| Compound | Symmetry | System | Functional | Remark | Result |
|---|---|---|---|---|---|
| BaAg7Zn5 | #8 | Pb_Ag (next to 6 Ag, 2 Ba and 4 Zn), substituted fraction x = 1/14 | GGA-PBEsol | - | unit cell dimension a 10.74 Å; b-axis lattice constant 9.568 Å; lattice parameter c 5.181 Å; average nearest-neighbor distance at the 12-coordinate dopant site 3.035 Å; relative variation of the volume per atom 2.639 % |
| CsCl-type PdCu | - | Si_Cu, doped with 6.25% silicon | r²SCAN | - | DOS within ~0.4 eV of E_F 0.513 states/eV per atom |
| K2ZnO2 | #72 | - | r²SCAN | - | unit cell dimension a 5.952 Å; b-axis lattice constant 10.44 Å; lattice parameter c 5.373 Å |
| ZnGa2O4 | #141 | Cr_Zn, substituted fraction x = 1/4 | r²SCAN | - | average nearest-neighbor distance at the 4-coordinate dopant site 2.018 Å; relative variation of the volume per atom 1.050 % |
| Mg2Cd4Se3Te3 | #8 | Sb_Mg (next to 3 Se and 1 Te), substituted fraction x = 1/6 | r2SCAN+D3(BJ) | - | total magnetic moment per cell 1 Bohr magnetons; largest local magnetic moment (spin contribution) 0.389 Bohr magnetons |
| Cu2HfSSe2 | #2 | neutral S_Se (6-fold site), relative to the pure elements, supercell of 24 atoms | r2SCAN+SOC | doubtful: it includes the strain energy of another functional's geometry | ΔE_f -0.18 eV |
| Ba2AgCuO4 | #123 | - | SevenNet-0 (machine-learned potential) | - | bulk modulus B_0 76 GPa |
| Sc6RuGa2 | #189 | (10-10) face, 13.2 Å thick film | r²SCAN | - | surface formation energy 1.35 J m⁻² |
| Pb2SnHgTe4 | #10 | - | v2-sregTM | - | computed band gap 0.00 eV |
| MgZn2S3 | Imm2 | (010) surface, 11.6 Å film | SevenNet-l3i5 (machine-learned potential) | - | surface formation energy 0.43 J m⁻² |
| Ni9AlGe2 | #123 | neutral Al_Ge, 48-atom supercell | r²SCAN | - | DOS within ~0.4 eV of E_F 0.596 states/eV per atom; spin polarization near E_F -36.73 %; largest local magnetic moment (spin contribution) 0.347 Bohr magnetons |
| KNaSn2Cl6 | R3 | neutral Na-on-Sn antisite (6-fold site), 30-atom cell | r2SCAN+D3(BJ)-ATM | - | total magnetic moment per cell 1 Bohr magnetons; largest local magnetic moment (spin contribution) 0.290 Bohr magnetons |
| Au2Ag | #62 | (100) face, 8.7 Å thick film | LDA | doubtful: it includes the strain energy of another functional's geometry | surface formation energy 1.42 J m⁻² |
| IrZn2Ge | #194 | - | r²SCAN | - | average volume per atom 15.4 Å3/atom |
| Ta2AgCuAl2 | #6 | W_Ta (next to 2 Ag, 7 Al, 3 Cu and 4 Ta), substituted fraction x = 1/12 | HISS | doubtful: the average over energy may be far from the value at the Fermi level itself, and can even change the other way | DOS within ~0.4 eV of E_F 0.349 states/eV per atom |
| MgZnS2 | #62 | (100) face, 9.4 Å thick film | LDA | - | conduction band minimum below the vacuum level 3.89 eV |